Simulation summary

(2×2)-O/Ru(0001) (0.25 ML, hcp hollow), surface Ru atom (bonded to O and 9 Ru, and to P of the adsorbate; 1.0 Å below the adsorbate-free surface's top heavy atom; one of 2 alike) beside reacted PH3 (split into PH2 (on Ru) and H (on Ru)), areal coverage of 0.99 per square nanometer | r2SCAN on r2SCAN+rVV10 geometries (remark: other products may be lower) | Q_Bader of Ru (ground state) 0.18 e | final-state Bader charge of Ru, including the core-hole charge -0.13 e